At the DD-RSH-CAM with spin-orbit coupling level, Ag2S4SiSr [#23] shows a calculated band gap of 2.3 eV. As measured, Ag2S4SiSr (tetragonal, I-42m) has a band gap of 2.08 eV.

At the r2SCAN level, AlSb3Sr3 [#64] shows a calculated band gap of 0.8 eV. In the lab, it shows a band gap of 0.7 eV.

At the HSE06 level, CsIO6Sb4 [#191] shows a calculated band gap of 3.3 eV.

According to HSE06+D3, AgCdGaTe3 [I-42d] has a calculated band gap of 1.3 eV.

At the DD-r²SCANH with spin-orbit coupling level, AsIn4P3 [#38] shows a calculated band gap of 1.2 eV.

At the r²SCAN+rVV10 level, BeCu2S4Si [#82] shows a calculated band gap of 2.1 eV.

According to HSE06, SrUF6 [Fm-3m] has a calculated band gap of 3.6 eV.

At the r2SCAN level, AsHfTi2 [#63] shows a calculated band gap of 0.0 eV.